Computed values

| formula | case | functional | remark | result |
|---|---|---|---|---|
| clean NiSi(010) slab (Miller indices referred to the Pnma cell with b shortest) | O atom (bonded to C and Ti, and to Si of the surface; one of 3 alike) of intact adsorbed Ti(OMe)4, at a coverage of 0.89/nm² | PBEsol ΔSCF on r2SCAN+rVV10 geometries | not checked against measurements; the thin slab distorts; the surface is metastable, as it has a lower form; partly dissociated, with a bond stretched by over 18% | core-level O 1s binding-energy shift (relative to O bonded to C and Ti in gaseous Ti(OMe)4, after adding the adsorbate-free surface's work function) 0.59 eV |
| clean Rh(111) | O atom (in Cl2OW; bonded to W, and to Rh of the surface) of reacted WOCl4 (split into Cl2OW (on Rh) and 2 × Cl (on Rh)), at a coverage of 1.01/nm² | r2SCAN ΔSCF on r2SCAN+rVV10 geometries | not checked against measurements; other products may be lower | BE(O 1s) + Φ(adsorbate-free surface) − BE(O 1s, O bonded to W in WOCl<sub>4</sub> gas) -3.42 eV; O 1s BE shift, initial-state part (adsorbate-free surface WF added, reference: O bonded to W in gas-phase WOCl<sub>4</sub>) -0.76 eV; O 1s BE shift due to final-state effects, referenced to O bound to W in WOCl<sub>4</sub> vapor (WF of the adsorbate-free surface added to the BE) -2.66 eV |
| amorphous In-Ga oxide (In:Ga = 2:1) | O atom (of a hydroxyl; neighbours In at 2.16 Å (which has 6 O), In at 2.27 Å (6 O), In at 2.32 Å (6 O); H at 0.991 Å; 0.99 Å from the defect) at interstitial H (charge -1; as a hydroxyl; nearest metals In at 2.5 Å, In at 2.7 Å, In at 2.7 Å, In at 2.7 Å and In at 2.8 Å) | HSE06 ΔSCF on r2SCAN geometries | a learned potential made the glass; metals trap two of the electrons, and in HSE06 such forms are almost never as stable as charge +1; includes a lasting rearrangement of the glass; without the cell's charged background, about 0.2 eV higher per unit of positive charge | O 1s BE shift vs. mean O BE of the defect-free film 1.24 eV |
| hydroxylated hexagonal La<sub>2</sub>O<sub>3</sub>(0001) with a surface OH concentration of 10.0 × 10¹⁴ cm⁻² | O atom (bonded to C, and to La of the surface; accepting an H bond from O) of intact adsorbed HCOOH, at a coverage of 0.83/nm² | PBEsol ΔSCF on r2SCAN+rVV10 geometries | not checked against measurements; one of several forms of this termination; the surface is metastable, as it has a lower form; at best metastable, as a reacted form is lower; a bond of the surface opens; a little less sure, as it converged slowly | O 1s XPS chemical shift referenced to the O atom bonded to C in the free HCOOH molecule -4.42 eV |
| all-amorphous Al<sub>2</sub>O<sub>3</sub>-on-SiO<sub>2</sub> stack | O atom (bonded to 2 Al at 1.71 to 1.76 Å with an angle of 128°; 3.6 Å from the defect's centre; 3.6 Å into the amorphous Al2O3 from the other interface) at an O vacancy (charge -2; 4.4 Å into the amorphous Al2O3 from the interface) in a stack | PBEsol ΔSCF on HSE06 geometries | atoms' shifts narrowly missed their lab check; one small model of the interface; includes a wider rearrangement of the stack | defect-induced shift in the O 1s binding energy of the same atom -2.35 eV; initial-state O 1s binding energy shift relative to the same atom in the defect-free structure -2.25 eV; screening part of the defect-induced O 1s core-level shift (same atom, with vs. without the defect) -0.10 eV |
| amorphous oxide of In and Zn in the atomic ratio 5:1 | O atom (neighbours Zn at 2.03 Å (which has 4 O), In at 2.12 Å (5 O), In at 2.20 Å (6 O), In at 2.38 Å (5 O); 3.1 Å from the defect) at an O vacancy holding one H (charge +1; as H on metal; the missing O was bonded to 3 In; nearest metals In at 1.9 Å, In at 2.0 Å, In at 2.1 Å, In at 3.6 Å and In at 3.7 Å) | r2SCAN ΔSCF | not checked against measurements; a learned potential made the glass; without the cell's charged background, about 0.2 eV higher per unit of positive charge | O 1s BE shift vs. mean O BE of the defect-free film 0.19 eV |
| HfO<sub>2</sub>/Si(001) stack | O atom (bonded to 2 Hf at 1.90 to 2.03 Å with an angle of 127°; 4.1 Å from the defect's centre; 2.4 Å into the amorphous HfO2 from the interface) at an O vacancy (charge +1; spin moment 1 μB; 3.2 Å into the amorphous HfO2 from the interface) in a stack | r2SCAN ΔSCF on HSE06 geometries | atoms' shifts narrowly missed their lab check; one small model of the interface; the mean of any spin-split line; not converged with the cell's size | O 1s chemical shift from the average binding energy in the bulk-like region of the amorphous HfO<sub>2</sub> in the absence of the defect 0.16 eV |
| SiO<sub>2</sub>/Si(110) stack | O atom (bonded to 1 B at 1.36 Å and 1 Si at 1.63 Å with an angle of 141°; bonded to the added B; 1.7 Å into the amorphous SiO2 from the interface) at a Si dangling bond (backed by two O and one Si) with B in place of the Si (charge 0; 1.0 Å into the amorphous SiO2 from the interface) in a stack | HSE06 ΔSCF | atoms' shifts narrowly missed their lab check; one small model of the interface | defect-induced shift in the O 1s binding energy of the same atom 0.36 eV |
| amorphous In-Ga-Zn oxide (In:Ga:Zn = 1:2:1) | O atom (of a hydroxyl; neighbours Ga at 1.84 Å (which has 4 O), Zn at 2.11 Å (5 O); H at 0.989 Å; 0.99 Å from the defect) at an O vacancy holding two H (charge +2; as one H on metal and a hydroxyl; the missing O was bonded to 2 Ga and 1 Zn; nearest metals Ga at 1.7 Å, Zn at 2.1 Å, Ga at 2.9 Å, Ga at 3.1 Å and Zn at 3.3 Å) | LAK ΔSCF on r2SCAN geometries | a learned potential made the glass; includes a lasting rearrangement of the glass; without the cell's charged background, about 0.2 eV higher per unit of positive charge | O 1s BE shift vs. mean O BE of the defect-free film 1.27 eV |
| Al<sub>0.25</sub>Ga<sub>0.75</sub>N(0001) with an overlayer of Al<sub>2</sub>O<sub>3</sub> | O atom (bonded to 3 Al at 1.79 to 1.83 Å; 3.2 Å from the defect's centre; 2.9 Å into the amorphous Al2O3 from the interface at the Ga face (0001) of Al0.25Ga0.75N) at a Ga dangling bond (backed by three N) with added F (charge 0; 0.2 Å into the Al0.25Ga0.75N from the interface at the Ga face (0001) of Al0.25Ga0.75N) in a stack | HSE06 ΔSCF | atoms' shifts narrowly missed their lab check; one small model of the interface; the glass has partly ordered | defect-induced shift in the O 1s binding energy of the same atom -0.29 eV |
| hydroxylated (-111) surface of monoclinic HfO<sub>2</sub> with 2.3 terminal and 2.3 bridging OH groups per nm² | O atom (in C8H19HfO3; bonded to C and Hf) of the adsorbed product of the step O-Hf(OtBu)3* + H2O → O-Hf(OH)(OtBu)2* + tBuOH (earlier: Hf(OtBu)4 binds at O-H and loses OtBu as tBuOH), at a coverage of 0.76/nm² | PBEsol ΔSCF on r2SCAN+rVV10 geometries | not checked against measurements; the product may have lower forms | core-level O 1s binding-energy shift (relative to O bonded to C and Hf in gaseous Hf(OtBu)4) 0.06 eV |
| (101) face of alpha-cristobalite SiO<sub>2</sub> carrying 4.9 hydroxyls per square nanometre as single silanols | O atom (in C8H23OSb2Si2; bonded to C and Sb; accepting an H bond from O) of the adsorbed product of the step O-Sb(OEt)2* + Sb(SiMe3)3 → O-Sb(OEt)(Sb(SiMe3)2)* + SiMe3(OEt) (earlier: Sb(OEt)3 binds at O-H and loses OEt as EtOH), at a coverage of 0.61/nm² | r2SCAN ΔSCF on r2SCAN+rVV10 geometries | not checked against measurements; the product may have lower forms; less sure, as electrons probably drifted into a level that the hole pulls down | core-level O 1s binding-energy shift (relative to O bonded to C and Sb in gaseous Sb(OEt)3) 0.14 eV; final-state (screening) part of the O 1s shift (relative to O bonded to C and Sb in gaseous Sb(OEt)3) -0.98 eV |
| amorphous oxide of In and Zn in the atomic ratio 2:1 | O atom (neighbours Zn at 1.93 Å (which has 4 O), Zn at 2.07 Å (3 O), In at 2.16 Å (6 O), In at 2.41 Å (6 O); 3.54 Å from the defect) at an O vacancy (charge 0; the missing O was bonded to 1 In and 2 Zn; nearest metals Zn at 1.7 Å, In at 1.8 Å, Zn at 2.4 Å, In at 3.5 Å and In at 3.5 Å) | r2SCAN ΔSCF | not checked against measurements; a learned potential made the glass; includes a lasting rearrangement of the glass | O 1s BE shift vs. mean O BE of the defect-free film -0.03 eV |
| all-amorphous HfO<sub>2</sub>-on-In<sub>2</sub>O<sub>3</sub> stack | O atom (bonded to 4 Hf at 2.05 to 2.64 Å; 3.0 Å from the defect's centre; 5.6 Å into the amorphous HfO2 from the other interface) at an O vacancy with added F (charge +1; 5.5 Å into the amorphous HfO2 from the interface) in a stack | PBEsol ΔSCF on HSE06 geometries | atoms' shifts narrowly missed their lab check; one small model of the interface | defect-induced shift in the O 1s binding energy of the same atom 0.20 eV; initial-state O 1s binding energy shift relative to the same atom in the defect-free structure 0.21 eV; screening part of the defect-induced O 1s core-level shift (same atom, with vs. without the defect) -0.01 eV |
| amorphous oxide of Ga and Zn in the atomic ratio 2:1 | O atom (neighbours Ga at 1.81 Å (which has 4 O), Ga at 1.84 Å (5 O), Zn at 2.06 Å (4 O); 3.53 Å from the defect) at an O vacancy (charge 0; the missing O was bonded to 2 Ga and 1 Zn; nearest metals Ga at 1.4 Å, Ga at 1.6 Å, Zn at 2.4 Å, Ga at 3.1 Å and Ga at 3.3 Å) | LAK ΔSCF on r2SCAN geometries | not checked against measurements; a learned potential made the glass | O 1s BE shift vs. mean O BE of the defect-free film -0.48 eV |
| cubic In<sub>2</sub>O<sub>3</sub> | W-on-In substitution neighboring a C-on-O substitution, charge +1, on the In site with 6 O at 2.13 to 2.23 Å, atom: O with 1 W at 1.94 Å and 3 In at 2.26 to 2.39 Å, 1.9 Å from the defect | r2SCAN ΔSCF | such values missed their lab check | O 1s core-level shift relative to the perfect crystal 0.94 eV; initial-state contribution to the O 1s core-level shift relative to the perfect crystal 1.06 eV; final-state contribution to the O 1s core-level shift relative to the perfect crystal -0.12 eV |
| amorphous Ga<sub>2</sub>O<sub>3</sub> (a-Ga<sub>2</sub>O<sub>3</sub>) | O atom (neighbours Ga at 1.83 Å (which has 5 O), Ga at 1.89 Å (4 O), Ga at 1.94 Å (5 O); 3.16 Å from the defect) at an O vacancy holding one H (charge +1; as H on metal; the missing O was bonded to 3 Ga; nearest metals Ga at 1.7 Å, Ga at 2.1 Å, Ga at 2.3 Å, Ga at 3.3 Å and Ga at 3.3 Å) | r2SCAN ΔSCF | not checked against measurements; a learned potential made the glass; without the cell's charged background, about 0.2 eV higher per unit of positive charge | O 1s BE shift vs. mean O BE of the defect-free film -0.30 eV |